{"compound": "NH4La(C2O4)2", "space_group": "#14", "method": "r2SCAN+rVV10", "stiffness matrix element C46 [GPa]": 1.4}
{"compound": "KZnB3O6", "space_group": "P-1", "method": "r²SCAN", "stiffness matrix element C45 [GPa]": 15.1, "stiffness matrix element C46 [GPa]": -1.8, "stiffness matrix element C56 [GPa]": -4.2}